Ga2CoSe4 (#82) by r²SCAN and PBEsol+U -> highest LO frequency of the IR-active modes 268 cm⁻¹
alpha-cristobalite GeO2 (#92) by r2SCAN -> highest LO frequency of the IR-active modes 963 cm⁻¹
WTiCa2O6 (#14) by r²SCAN+U and HSE06 -> highest LO frequency of the IR-active modes 689 cm⁻¹
Pb5S2I6 (#12) by r²SCAN and r²SCAN+rVV10 -> highest LO frequency of the IR-active modes 287 cm⁻¹
ScCuSrSe3 (#63) by r2SCAN -> highest LO frequency of the IR-active modes 270 cm⁻¹
AgO2F (#63) by r²SCAN+rVV10 and HSE06 -> highest LO frequency of the IR-active modes 1418 cm⁻¹
Nb4Sr5O15 (#165) by r2SCAN -> highest LO frequency of the IR-active modes 851 cm⁻¹
SiAs4Se8 (#216) by r²SCAN and r²SCAN+rVV10 -> highest LO frequency of the IR-active modes 389 cm⁻¹